Calculated properties

With r2SCAN+D3(BJ), we obtain for Au2SnSb2 (space group R-3m) a volume per atom of 23.6 A^3/atom.